First-principles data

ωB97M-V//ωB97X-D3(BJ) gives gaseous AgI (name: silver monoiodide) a I 5p share of the orbital emptied by vertical ionization of 97 % and a root-mean-square radius of the orbital emptied by vertical ionization of 1.6 Å. ωB97M-V//ωB97X-D3(BJ) gives gaseous NiI (name: nickel monoiodide) a I 5p share of the orbital emptied by vertical ionization of 67 %, a Ni 3d share of the orbital emptied by vertical ionization of 32 % and a root-mean-square radius of the orbital emptied by vertical ionization of 1.7 Å. ωB97M-V//ωB97X-D3(BJ) gives gaseous ScCl2I (name: dichloroiodoscandium) a I 5p share of the orbital emptied by vertical ionization of 90 %, a Cl 3p share of the orbital emptied by vertical ionization of 5 %, a Sc 3d share of the orbital emptied by vertical ionization of 4 % and a root-mean-square radius of the orbital emptied by vertical ionization of 1.7 Å. ωB97M-V//ωB97X-D3(BJ) predicts that gaseous CCl2BrI (name: bromodichloroiodomethane) has a I 5p share of the orbital emptied by vertical ionization of 82 %, a Br 4p share of the orbital emptied by vertical ionization of 15 % and a root-mean-square radius of the orbital emptied by vertical ionization of 1.9 Å. ωB97M-V//ωB97X-D3(BJ) predicts that gaseous RhI(CO)3 (name: tricarbonyliodorhodium) has a I 5p share of the orbital emptied by vertical ionization of 83 %, a Rh 4d share of the orbital emptied by vertical ionization of 10 % and a root-mean-square radius of the orbital emptied by vertical ionization of 1.9 Å. ωB97M-V//ωB97X-D3(BJ) gives gaseous BaI2 (name: barium diiodide) a I 5p share of the orbital emptied by vertical ionization of 96 % and a root-mean-square radius of the orbital emptied by vertical ionization of 3.1 Å. ωB97M-V//ωB97X-D3(BJ) predicts that gaseous GeBr2I2 (name: dibromodiiodogermane) has a I 5p share of the orbital emptied by vertical ionization of 98 % and a root-mean-square radius of the orbital emptied by vertical ionization of 2.4 Å. ωB97M-V//ωB97X-D3(BJ) predicts that gaseous BMe2I (name: iododimethylborane) has a I 5p share of the orbital emptied by vertical ionization of 93 %, a C 2p share of the orbital emptied by vertical ionization of 5 % and a root-mean-square radius of the orbital emptied by vertical ionization of 1.6 Å.